First-principles data

DFT (r2SCAN) gives PdPt6Ag (No. 38) a nearest neighbours (Pt–Pt) of 2.69 Å, a nearest neighbours (Pd–Pt) of 2.73 Å and a nearest neighbours (Pt–Ag) of 2.76 Å. r2SCAN+rVV10 gives Ba2HfS4 (No. 11) a nearest neighbours (Hf–S) of 2.36 Å and a nearest neighbours (Ba–S) of 3.14 Å.